* trigonal AgMo2O8Rh in P-3m1, #164: DFT (r2SCAN) CBM effective mass 2.90 mₑ
* triclinic AgF6HMn in P1, #1: r²SCAN+U CBM effective mass 1.00 mₑ
* triclinic CaHf7O15 in P-1, #2: DFT (r2SCAN) CBM effective mass 6.00 mₑ
* monoclinic GeNa2Te4Zr in P2/m, #10: r²SCAN+rVV10 CBM effective mass 0.46 mₑ
* rhombohedral BiF6K2Tl in R3, #146: DFT (r2SCAN) CBM effective mass 0.87 mₑ
* tetragonal AgF6KNi2 in P4/mmm, #123: r²SCAN+U CBM effective mass 0.65 mₑ
* trigonal Au3CsTe2 in P-3m1, #164: r²SCAN+rVV10 CBM effective mass 0.28 mₑ
* cubic F7GaLi4 in F-43m, #216: DFT (r2SCAN) CBM effective mass 0.67 mₑ
* rhombohedral Br6HoNa3 in R3, #146: r²SCAN+rVV10 CBM effective mass 3.60 mₑ
* tetragonal AgCuGa2Se4 in I-4, #82: DFT (r2SCAN) CBM effective mass 0.10 mₑ
* rhombohedral Ru(CO)3(BF4)2·3H2O in R-3, #148: r²SCAN+rVV10 CBM effective mass 9.20 mₑ
* rhombohedral B2EuO6Ti in R-3, #148: DFT (r2SCAN) CBM effective mass 3.50 mₑ
* cubic Br6Cs2NaU in Fm-3m, #225: r²SCAN+U CBM effective mass 4.00 mₑ
* triclinic Ba2N3W in P-1, #2: DFT (r2SCAN) CBM effective mass 0.71 mₑ
* GaTeSe2 in P1: r²SCAN+rVV10 CBM effective mass 0.48 mₑ
* (NH4)2MnCl6 in I4/m: r²SCAN+U+rVV10 CBM effective mass 1.30 mₑ
* monoclinic Cl2Nd2O7Ta2 in C2/m, #12: DFT (r2SCAN) CBM effective mass 3.10 mₑ
* triclinic C11H12O6 in P-1, #2: r²SCAN+rVV10 CBM effective mass 4.30 mₑ
* orthorhombic CrIn2O8W in Cmmm, #65: r²SCAN+U CBM effective mass 28.00 mₑ
* LiSc2TaO6 in R3: DFT (r2SCAN) CBM effective mass 4.30 mₑ
* Rb5AuCl4 in I4/mmm: r²SCAN+rVV10 CBM effective mass 0.48 mₑ
* SrCaAsCl in R3m: r²SCAN+rVV10 CBM effective mass 0.47 mₑ
* monoclinic K3Pu2Te6Zr in C2/m, #12: r²SCAN+rVV10 CBM effective mass 3.90 mₑ
* triclinic C22H20Br2N4O6S2 in P-1, #2: r²SCAN+rVV10 CBM effective mass 11.00 mₑ
* rhombohedral GaO6Sc2V in R3, #146: r²SCAN+U CBM effective mass 21.00 mₑ
* monoclinic O6PuRhSr2 in P2_1/c, #14: DFT (r2SCAN) CBM effective mass 8.20 mₑ
* monoclinic HfO6PtSr2 in P2_1/c, #14: DFT (r2SCAN) CBM effective mass 0.58 mₑ
* C16H17NO4SZn in P21: r²SCAN+rVV10 CBM effective mass 16.00 mₑ
* monoclinic IO8P2U in C2/m, #12: DFT (r2SCAN) CBM effective mass 4.60 mₑ
* trigonal CsO8P3 in P-3, #147: DFT (r2SCAN) CBM effective mass 0.59 mₑ
* tetragonal cerium tantalate in I4_1/a, #88: r²SCAN+U CBM effective mass 24.00 mₑ
* tetragonal InMgMnO4 in P4_122, #91: r²SCAN+U CBM effective mass 3.60 mₑ